Simulation summary

Cd1 Cl8 Pb3 in R-3m, #166 was studied in DFT-HSE06, where its calculated smallest direct band-gap energy E_g,dir equals 3.80 eV.
O6 S1 Sc2 in P-4, #81 was studied in PBE0, where its calculated smallest direct band-gap energy E_g,dir equals 6.76 eV, its volumetric mass density equals 3.49 g/cm3 and its signed distance to the hull of all other phases (positive above) equals 84 meV atom⁻¹.